DFT results

According to GGA-PBEsol, a single iron atom on the (111) face of rhodium has a distance to the nearest Rh atom (at its lowest site) of 2.35 Å, a height above the clean surface's outermost atom (at its lowest site) of 1.74 Å, a Bader charge (at its lowest site) of 0.50 e, a magnitude of its Hirshfeld spin moment (at its lowest site) of 3.35 μB and an energy in the hcp hollow less that in the fcc hollow of -0.086 eV.